Within PET-OMat, by classical dynamics, tetragonal NaTbO<sub>2</sub> [#141] (element: Na, temperature: 1200, vacancies: 2) is found to have a log10 of Na's tracer diffusion coefficient (or its upper limit) at 1200 K with 2% of its sites empty, in dynamics under a universal potential of -7.62 cm²/s, a log10 of Na's ionic conductivity (or its upper limit) at 1200 K with 2% of its sites empty, in dynamics under a universal potential of -2.99 S/cm and an activation energy of Na's diffusion with 2% of its sites empty, in dynamics under a universal potential of 0.87 eV.